Relaxed structures from a DFT study of C on N's site in Al7BN8 (Cm)

They can include metastable forms and reference structures, such as a clean host or a free molecule. Learned potentials proposed many of the starting structures, and made any amorphous part.

A periodic cell (Al42B6CN47, charge +4, atomic moments summing to 0.4 μB), relaxed in r2SCAN:
96
Lattice="9.7657 0 0.0055 4.8829 -9.1373 0.0027 -0.0177 0 -10.5579" pbc="T T T"
Al 4.98 -6.083 -10.537
N 12.875 -6.093 -10.544
N 7.977 -3.052 -10.543
N 3.079 -0.007 -10.515
Al 4.96 -0.009 -10.535
Al 2.357 -1.58 -9.995
Al 7.36 -1.466 -9.889
Al 12.189 -7.572 -9.711
Al 12.2 -4.626 -9.673
N 5.49 -1.563 -9.669
N 10.312 -1.502 -9.667
N 5.467 -7.659 -9.592
Al 7.347 -7.64 -9.633
N 10.319 -7.592 -9.641
N 10.316 -4.589 -9.617
N 5.441 -4.541 -9.609
Al 7.311 -4.516 -9.633
N 3.019 -1.898 -8.141
Al 9.549 -1.667 -8.013
N 7.767 -1.293 -8.046
Al 9.924 -7.583 -7.857
Al 4.767 -7.451 -7.933
Al 4.882 -4.598 -7.862
Al 9.773 -4.575 -7.855
Al 5.824 -1.599 -7.873
N 12.688 -7.383 -7.818
N 2.981 -4.753 -7.815
N 7.957 -7.627 -7.713
N 7.864 -4.443 -7.72
C 2.973 -0.901 -7.516
Al 12.278 -8.964 -6.967
N 5.498 -6.115 -6.975
B 12.172 -6.061 -6.996
N 10.546 -6.05 -6.982
N 10.319 -2.989 -7.02
N 5.506 -0.011 -6.977
Al 7.327 -6.06 -6.901
Al 2.347 -3.31 -6.915
N 5.74 -3.183 -6.922
B 7.825 -8.722 -6.737
B 7.214 -3.477 -6.723
N 12.709 -6.064 -5.405
N 7.821 -3.095 -5.381
N 7.885 -8.991 -5.304
Al 4.829 -6.074 -5.252
N 3.071 -3.005 -5.293
Al 9.719 -3.034 -5.262
Al 9.841 -9.112 -5.209
N 12.82 -9.119 -5.238
N 7.976 -6.054 -5.206
Al 9.853 -6.059 -5.224
Al 4.939 -3.047 -5.211
Al 4.871 -9.102 -5.097
N 10.355 -4.508 -4.36
Al 2.471 -1.526 -4.35
N 5.453 -1.506 -4.351
N 10.359 -1.517 -4.393
N 5.479 -7.569 -4.35
N 10.352 -7.596 -4.332
Al 12.213 -7.586 -4.34
Al 7.352 -7.483 -4.25
N 5.449 -4.588 -4.335
Al 7.324 -4.614 -4.269
Al 2.462 -4.524 -4.345
Al 7.319 -1.506 -4.35
Al 4.919 -7.603 -2.552
Al 9.813 -4.577 -2.576
Al 4.921 -4.55 -2.556
Al 4.931 -1.523 -2.56
Al 9.818 -1.506 -2.574
N 12.778 -7.715 -2.544
Al 9.823 -7.578 -2.545
N 7.908 -7.445 -2.46
N 7.899 -4.705 -2.479
N 3.01 -4.433 -2.544
N 3.015 -1.619 -2.537
N 7.907 -1.405 -2.548
B 12.197 -9.08 -1.758
B 2.434 -3.097 -1.769
N 10.569 -3.039 -1.757
N 5.534 -9.125 -1.727
Al 7.371 -9.098 -1.722
N 10.56 -9.12 -1.736
N 5.686 -6.084 -1.719
B 7.312 -6.079 -1.684
N 10.407 -6.068 -1.694
Al 12.243 -6.076 -1.709
Al 7.356 -3.052 -1.72
N 5.521 -3.039 -1.714
N 12.738 -9.065 -0.231
N 2.958 -3.12 -0.217
N 7.823 -6.084 -0.061
Al 14.615 -9.108 -0.027
Al 9.719 -6.085 0.003
Al 4.86 -3.059 -0.007
Al 9.846 -3.088 -0.025
